Computed values

compound, space group, case, theory, remark, result
Au adsorbed on free-standing monolayer 1T-ZrSe2, -, -, dielectric-dependent range-separated hybrid r2SCAN, -, favoured charge state q for EF in the middle of the gap 1 e; upper end of the range of stable charges 1 e; most negative thermodynamically stable charge -1 e
(101) surface of α-cristobalite SiO2 with a single-silanol density of 4.9 nm⁻², -, "N atom (in C9H17HfN2O3; bonded to 2 C and Hf; accepting an H bond from O; one of 2 alike) of the adsorbed product of the step O-Hf(C5H5)(NMe2)2* + O3 → O-Hf(C5H5)(NMe2)(NMeCH2-OOOH)* (earlier: HfCp(NMe2)3 binds at O-H and loses NMe2 as HNMe2), coverage 0.61 per nm²", r2SCAN ΔSCF on r2SCAN+rVV10 geometries, not checked against measurements; the product may have lower forms, N 1s core-level shift relative to N bonded to 2 C and one Hf in gas-phase CpHf(NMe2)3 0.68 eV; ΔBE_initial(N 1s) vs. N bonded to 2 C and Hf in HfCp(NMe2)3(g) 1.17 eV; final-state contribution to the N 1s core-level shift relative to N bonded to 2 C and Hf in gas-phase HfCp(NMe2)3 -0.49 eV
clean Cu(111) surface, -, "reaction BuSH → SBu* + H* (by S-H scission; BuSH = butanethiol), 0.88 nm² cell", rev-vdW-DF2//r2SCAN+rVV10, not checked against measurements, "ΔE, separated reactants → adsorbed products, annealed surface -1.42 eV"
"gas-phase ion-pair formation e⁻ + 1,3-C4F6 → CF2CFCCF2⁺ + F⁻ + e⁻", -, "parent molecule: hexafluoro-1,3-butadiene", r2SCAN-D4//ωB97X-D3(BJ), not checked against measurements, 0 K thermochemical limit for the reaction 9.46 eV
amorphous In-Ga-Zn-O (In:Ga:Zn = 4:1:1), -, "In atom (bonded to 6 O; to 5 O without the defect; 2.99 Å from the defect) at interstitial H (charge -1; as H on metal; nearest metals In at 1.8 Å, In at 2.0 Å, In at 2.9 Å, In at 3.0 Å and Ga at 3.0 Å)", r2SCAN meta-GGA, "such values missed their lab check, which had only other elements; a learned potential made the glass; usually not the lowest form at this charge", QCC C_Q for In-115 245 MHz; EFG asymmetry parameter η 0.49
vitreous Al2SiO5, -, "reaction Si-O + NH3 → Si-NH2 + H-O of one molecule with one Si-O bond, at one 1.6 Å bond picked for a low product, with the attacked Si bonded to 4 O, and the leaving O to 1 Si and 1 Al at an angle of 156° to the bond", PBE0-D3(BJ) on r2SCAN+rVV10 geometries, "barely checked against measurements; a learned potential made the glass; other bonds change too; probably about 0.2 eV too low, to judge by coupled cluster on molecules; the search is unsure in glasses with a metal; the highest of 3 saddles; includes the molecule's move from another atom, where it may react more easily; a higher saddle may lie on the way", energy barrier relative to the most stable pre-reaction complex at the bond 2.23 eV
the gas-phase ion-pair formation e⁻ + Zr(NH2)2(NMe2)2 → Zr(NH2)(NMe2)2⁺ + NH2⁻ + e⁻, -, -, ωB97M-V//ωB97X-D3(BJ), not checked against measurements, 0 K thermochemical limit for the reaction 8.95 eV
amorphous In-Ga-Zn-O (In:Ga:Zn = 1:1:4), -, "O atom (neighbours Zn at 1.93 Å (which has 4 O), Zn at 1.97 Å (4 O), In at 2.04 Å (5 O); 2.77 Å from the defect) at interstitial H (charge -1; as H on metal; nearest metals Zn at 1.6 Å, Zn at 2.0 Å, Zn at 2.5 Å, Zn at 2.7 Å and Zn at 3.1 Å)", LAK on r2SCAN geometries, "such values missed their lab check; a learned potential made the glass; usually not the lowest form at this charge; the sign means little, as η is near 1", ¹⁷O QCC (C_Q) 4.02 MHz; EFG asymmetry parameter η 0.94
HCHO/Rh(111) adsorption system, -, -, detailed balance with unit sticking on r2SCAN+rVV10//rev-vdW-DF2, the same calculation in rev-vdW-DF2 missed its lab check on binding energies; the slab's lower magnetic state isn't used, common logarithm of the desorption rate coefficient k_des in s⁻¹ at 200 °C 3.2; common logarithm of the desorption rate coefficient k_des in s⁻¹ at 300 °C 5.6; common logarithm of the desorption rate coefficient k_des in s⁻¹ at 400 °C 7.3
formation of CH2OH* and H* from CH3OH* on the Ru(0001) slab with EtCp preadsorbed at a surface density of 1.9 nm⁻², -, 1.59 nm² cell, optB88-vdW//rev-vdW-DF2, the same calculation in rev-vdW-DF2 missed its lab check on clean surfaces' barriers; it binds differently on the clean surface; the clean surface's cell may differ in width, "transition-state destabilisation relative to the clean surface, both energies referenced to the gas (positive = less stable) 0.21 eV"
Ir(111) with Ni in a quarter of its top layer, -, -, RPBE, the added element's arrangement is assumed, electron work function 5.23 eV
amorphous In-Zn oxide (In:Zn = 2:1), -, "Zn atom (bonded to 4 O; to 5 O without the defect; 3.32 Å from the defect) at an O vacancy holding one H (charge +1; as H on metal; the missing O was bonded to 3 In and 1 Zn; nearest metals Zn at 2.2 Å, In at 2.2 Å, In at 2.3 Å, In at 2.3 Å and Zn at 3.4 Å)", HSE06 on r2SCAN geometries, "such values missed their lab check; a learned potential made the glass; the sign means little, as η is near 1", electric quadrupole interaction constant C_Q(⁶⁷Zn) 14.9 MHz
reaction Al(CH3)2(Cp)* → Al(CH3)2* + (Cp)* on Al-terminated Al3Ti(110), -, -, harmonic transition-state theory on r2SCAN+rVV10//rev-vdW-DF2, the same calculation in rev-vdW-DF2 missed its lab check on barriers; a reactant or product has no intact minimum, "log10(k_rev/s⁻¹) at 300 °C, per site at unit coverages 4.0"
bare C54-phase TiSi2(001), -, "reaction EtOH → C2H5O* + H* (by C-H scission, with further changes of bonds; EtOH = ethanol), 1.57 nm² cell", r2SCAN+rVV10, this method missed its lab check on barriers; the slab has a lower form, ΔE‡ (from the adsorbed state) 1.33 eV; ETS − E(separated reactants) 0.09 eV
CH3CH* → CH2CH* + H* on Ru/Si-terminated RuSi(110) with the CsCl structure, -, -, rev-vdW-DF2, not checked against measurements, energy of reaction with all species adsorbed separately -0.16 eV
HfSiO4, I41/amd, "B on Si's site next to interstitial H, in its lowest form at each charge", DD-r2SCAN, not checked against measurements, "charge-state transition level (+1/0) referenced to the VBM 1.38 eV; dε(+1/0)/dP, referenced to the VBM 5 meV/GPa; pressure coefficient of the (+1/0) transition level relative to the conduction band, as depth below the CBM 19 meV/GPa"
SiO2 on Si(001) under 1.5% biaxial tension, -, O atom (bonded to 2 Si at 1.62 Å with an angle of 148°; 5.5 Å into the amorphous SiO2 from the interface) in a stack, HSE06 hybrid DFT, one small model of the interface, ground-state intrinsic atomic orbital (IAO) charge on the oxygen atom -0.92 e
gas-phase reaction SiBr2(CH3)2 → SiBr(CH2)(CH3) + HBr, -, -, optB88-vdW//PBE0-D3(BJ), the same calculation in ωB97M-V missed its lab check on main-group barriers; the saddle lies below the separated products, activation enthalpy at 298 K (one step) 275.5 kJ mol⁻¹
polar orthorhombic (Pca21) ZrO2 with Fe on 6.25% of the cation sites and compensating vacancies on 1.56% of the O sites, -, "stress-free, one quasi-random Zr30Fe2O63 cell, lowest unconstrained path found for polarization reversal in 32 formula units", r2SCAN+rVV10, -, volume per cation site (TS) 33.86 Å³; computed bandgap energy (at the transition state) 2.08 eV
a-InGaZnO4 at a low density of 5.53 g/cm³, -, "In atom (bonded to 6 O; to 5 O without the defect; 3.92 Å from the defect) at interstitial H (charge -1; as H on metal; nearest metals Zn at 1.6 Å, Zn at 1.7 Å, Zn at 2.5 Å, Zn at 2.9 Å and Zn at 3.1 Å)", HSE06 on r2SCAN geometries, "such values missed their lab check, which had only other elements; a learned potential made the glass; usually not the lowest form at this charge; includes a lasting rearrangement of the glass; the sign means little, as η is near 1", QCC C_Q for In-115 -113 MHz
H-covered In0.5Ga0.5P(001)-2×2, -, "reaction H(g) + H* → H2(g) (abstraction by a radical) at a surface P atom, one H on each dimer, 1.28 nm² cell", rev-vdW-DF2//r2SCAN+rVV10, not checked against measurements; an electron probably moves on adsorption; one random arrangement of the alloy; the surface has already gained unpaired spins, precursor-state adsorption energy before reaction (negative = bound) -1.01 eV
gas-phase reaction BiH2(NiPr2) → BiH3 + iPrN=CMe2, -, -, transition-state theory on ωB97M-V//PBE0-D3(BJ), not checked against measurements, log10(k∞/s⁻¹) at 200 °C -12.8; log10(k∞/s⁻¹) at 300 °C -8.2; log10(k∞/s⁻¹) at 400 °C -5.0
P6₃mc phase of GaN with 2.08% of its nitrogen atoms replaced by germanium (9.2×10²⁰ cm⁻³), -, "periodic array of neutral dopants, at the undoped r2SCAN lattice, no spin-orbit coupling", LAK on r2SCAN geometries, not checked against measurements; the valence band edge is ill-defined, computed mean energy of the second-lowest minority-spin impurity band in the gap (above the valence band edge) 1.17 eV; computed bottom of the second-lowest minority-spin impurity band in the gap (above the valence band edge) 1.09 eV; computed top of the second-lowest minority-spin impurity band in the gap (above the valence band edge) 1.24 eV; filling of the second-lowest minority-spin impurity band in the gap 50 %; share on Ge of the second-lowest minority-spin impurity band in the gap 31 %; weight of the second-lowest minority-spin in-gap impurity band on the atoms neighboring Ge 26 %
wurtzite zinc(II) oxide, P6_3mc, "C_Zn center, with the pure elements as reservoirs", r2SCAN with HSE06 band edges, not checked against measurements, ΔHf (EF = E_VBM + Eg/2) 2.42 eV; favored charge state for the Fermi level at the gap center 2 e